{"formula": "Rb2Te", "sg": "Fm-3m", "case": "on the lattice of Rb2Se", "measured": "unstrained Rb2Te (phase not stated): band gap = 3.3 eV", "xc": "GW (G0W0 from PBE)", "theoretical band gap [eV]": 3.67}